At the r²SCAN level, Al4Ge2LaRh (P4/mmm, No. 123) shows a bulk modulus of 100 GPa.